Simulation summary

Calculations on orthorhombic Cr3TeO8 [No. 71] with r2SCAN+U yield a net magnetic moment of 0.00 μB per atom.
With GW (G0W0 from r2SCAN), we obtain for double perovskite Ba2LuTaO6 a theoretical band gap of 5.53 eV.